Simulation summary

reaction Ir(C2H4)2(acac)* → Ir(CH3C(O)CC(CH3)O)(C2H4)2* + H* on Ir(111) precovered with 7.4 Si per nm², 1.61 nm² cell, acac: acetylacetonate by rev-vdW-DF2 -> C-H distance in the transition state (breaking bond) 1.48 Å, magnitude of the transition state's imaginary frequency (rigid slab) 1064 cm-1, net Bader charge on the adsorbate in the transition state -1.89 e, zero-point correction to the forward barrier -0.19 eV